With RPBE, we obtain for L10 NiPd(110) (7.5 Å thick layer) a net magnetization of 0.58 Bohr magnetons per atom.
With revPBE, we obtain for CoCu₃(111) (No. 221) (4.1 Å thick layer) a net magnetization of 0.45 Bohr magnetons per atom.